Simulation summary

formula; symmetry; case; theory; result
TaIr7; Fm-3m; -; SevenNet-0 (machine-learned potential); bulk modulus B 324 GPa
MgZnO2; R3m; +2% biaxial strain in the (0001) plane; PET-MAD-S 1.6 (machine-learned potential); "E(ε) − E(0) 7.977 meV/atom; mean in-plane normal stress in the tension-positive convention 5.192 GPa"
VPt; P4/mmm; -2% biaxial strain in the (001) plane; WC; "average DOS within approximately ±0.2 eV of the Fermi level 0.671 states/eV per atom; mean Fermi velocity ⟨v_F⟩ 4.883 10⁵ m/s; E(ε) − E(0) 20.09 meV/atom; mean in-plane normal stress in the tension-positive convention -12.10 GPa"
CsRb2As; Fm-3m; -; PBEsol+D3(BJ); "elastic stiffness coefficient c44 16.14 GPa; isotropic Poisson ratio (VRH) 0.265; isotropic aggregate V_P 2.616 km/s; transverse sound velocity v_t of the polycrystalline aggregate 1.479 km/s; θ_D from elastic constants 150.0 K"